Within HSE06 (relaxed in HSE06) + transition-state theory with r2SCAN prefactors, an O vacancy in amorphous InGaZnO4 of low density (5.24 g/cm³) (168-atom sample no. 8) (remark: a learned potential made the glass; not checked against measurements) is found to have an Ea of defect diffusion in charge state +2, 100–400 °C of 1.71 eV and a log10 of the diffusion prefactor in cm²/s (charge +2, 100 to 400 °C) of -1.0.